Calculated properties

monolayer-H-covered Ru(0001) (fcc hollow sites) versus amorphous SiO$_{2}$ with 4.1 OH per nm², initial uptake of bis(cyclopentadienyl)ruthenium with no inhibitor, precursor pressure of 10 Pa by transition-state theory on rev-vdW-DF2//r2SCAN+rVV10 (no better than guessing on published processes) (remark: this method missed its lab check on sticking probabilities; first steps on ideal surfaces, not a film's selectivity; one patch of a glass that a learned potential made; the slab has a lower form; this approach missed its lab check on selectivity; uptake on H-covered Ru may be too high) -> log10 of the uptake rate on H-covered Ru over that on SiO2 (150 °C) 3.8, log10 of the uptake rate on H-covered Ru over that on SiO2 (250 °C) 2.3, log10 of the uptake rate on H-covered Ru over that on SiO2 (350 °C) 1.3